- a-InGaZnO4 (cooling rate 270 K/ps), Zn atom (bonded to 4 O; 3.61 Å from the defect) at an O vacancy (charge +2; the missing O was bonded to 1 In and 2 Ga; nearest metals Ga at 1.6 Å, Ga at 2.1 Å, In at 2.3 Å, In at 3.3 Å and Zn at 3.6 Å): HSE06 on r2SCAN geometries (remark: such values missed their lab check; a learned potential made the glass; includes a lasting rearrangement of the glass) nuclear quadrupole coupling constant C_Q of ⁶⁷Zn 20.7 MHz